Computed values

Task: estimate the r2SCAN result for tetragonal RbAuS2 (P4/mbm, #127).
Answer: density 5.36 g/cm³, energy above competing phases -19 meV/atom and cohesive energy 3.23 eV/atom

Q: What does r2SCAN give for ScTiNiB6 (Pmma)?
A: The density is 4.60 g/cm³, the energy above competing phases is 29 meV/atom, the cohesive energy is 6.36 eV/atom and the states at Fermi level is 0.36 per eV per atom.

Q: What does r2SCAN+U give for triclinic Cs3Co2F9 (P1, #1)?
A: The density is 4.36 g/cm³ and the energy above competing phases is 15 meV/atom.

Q: What does r2SCAN give for hexagonal Li2Au3Tl2 (P6/mmm, #191)?
A: The density is 11.29 g/cm³, the cohesive energy is 2.72 eV/atom and the states at Fermi level is 0.45 per eV per atom.